{"compound": "La2Bi", "space_group": "I4/mmm", "system": "+2.25% biaxial strain in the (001) plane, other dimensions held", "method": "LDA", "mean density of states in a window of roughly ±0.2 eV centred on E_F [states/eV per atom]": 1.429}
{"compound": "Zr2S2SeTe", "space_group": "P3m1", "method": "r²SCAN+rVV10", "mean density of states in a window of roughly ±0.2 eV centred on E_F [states/eV per atom]": 0.212}
{"compound": "nickel disilicide (NiSi2)", "space_group": "Fm-3m", "method": "PBEsol", "mean density of states in a window of roughly ±0.2 eV centred on E_F [states/eV per atom]": 0.298, "mean Fermi velocity ⟨v_F⟩ [10⁵ m/s]": 6.609}
{"compound": "FeBC", "space_group": "P63mc", "system": "-0.5% biaxial strain in the (11-20) plane", "method": "PBE", "mean density of states in a window of roughly ±0.2 eV centred on E_F [states/eV per atom]": 0.446, "spin polarization P close to the Fermi level [%]": -25.80, "maximum spin magnetic moment on a single atom [μ_B]": 2.486, "strain energy E_s [meV per atom]": 0.677, "half-trace of the in-plane stress tensor (compression negative) [GPa]": -2.107}